Simulation summary

orthorhombic BrCsF2Tl (Imm2), [001] axis strained uniaxially by +1%; GGA-PBE; longest distance from F to its first shell of neighbours: 2.251 Å; mean transverse strain: -0.295 %
orthorhombic CaF6Sr2 (Immm); GGA-PBEsol; longest distance from F to its first shell of neighbours: 2.978 Å
monoclinic F5Li2Mn (C2/c), [010] axis strained uniaxially by +2%; GGA-PBEsol (remark: not the ground state); longest distance from F to its first shell of neighbours: 2.226 Å; mean transverse strain: -0.701 %
monoclinic CrF2 (P21/c), -1.2% (100) biaxial strain; PBE+D3(BJ); longest distance from F to its first shell of neighbours: 1.984 Å; strain normal to the (100) plane: 1.811 %
monoclinic AgCuF4 (P21/c), +1.2% shear deformation between [001] and [010]; PBE+D3(BJ) (remark: doubtful); longest distance from F to its first shell of neighbours: 1.868 Å
orthorhombic F4Ge3P4Zn3 (Imm2), external pressure of 3 GPa; GGA-PBE (remark: doubtful); longest distance from F to its first shell of neighbours: 2.110 Å
CdZnF4 (Cmmm), -3% uniaxial strain along [100]; GGA-PBEsol; longest distance from F to its first shell of neighbours: 2.226 Å; mean transverse strain: 0.944 %